Calculated properties

Q: What does rev-vdW-DF2 give for NH2 adsorbed on Mo(110) already carrying 3.6 Br adatoms per square nanometre (1.12 nm² cell)?
A: The shortest bond from adsorbate N to surface Mo is 2.17 Å and the N-H bond length within the adsorbate is 1.02 Å.